Simulation summary

r2SCAN+rVV10 shifted to the HSE06 gap gives RbKThBr6 (P-31c, No. 163) a refractive index at 589 nm (across c) of 1.70 and a refractive index at 589 nm (along c) of 1.69.
r2SCAN meta-GGA predicts that NaBa4F10 (C2/m, No. 12) has a hole mass (along a) of 9.9 m_e and a hole mass (along b) of 10 m_e.
r2SCAN meta-GGA gives Fe3Ni12Si (P4/mmm) an electrons per atom (filled shells, Fe 3d) of 6.6, a band centre from the Fermi level (filled shells, Fe 3d) of -3.86 eV, an electrons per atom (filled shells, Ni 3d) of 8.8, a band centre from the Fermi level (filled shells, Ni 3d) of -2.47 eV, an electrons per atom (filled shells, Si 3p) of 3.1 and a band centre from the Fermi level (filled shells, Si 3p) of -5.17 eV.
r2SCAN meta-GGA gives Sr2NiCu3Si2 (P3m1) a colour CIELAB (L*) of 77, a colour CIELAB (a*) of -1, a colour CIELAB (b*) of 9 and a colour CIELAB (C*) of 9.